Simulation summary

DFT (r2SCAN) predicts that the (10-10) surface of NbPdSi (P-62m) (14.8 Å film) has a γ_surf of 2.09 J/m2.